TaWCr2 [Fm-3m] by MACE-MPA-0 (machine-learned potential) (remark: without LO-TO splitting) -> top optical phonon 274 cm-1
Hg₄CdS₂Se₃ [Imm2] by Stillinger-Weber (force field) (remark: without LO-TO splitting) -> top optical phonon 341 cm-1